Cs3YBr6 [Fm-3m, #225], at 3 GPa by PBEsol (remark: doubtful) => hole effective mass (harmonic mean over directions) 2.451 m₀
Cu3VSe2S2 [Cmm2, #35], +1.2% biaxial strain in the (010) plane by PBE => hole effective mass (harmonic mean over directions) 0.667 m₀, E_strain 1.240 meV/atom, average of the two in-plane principal stresses (tension taken as positive) 0.881 GPa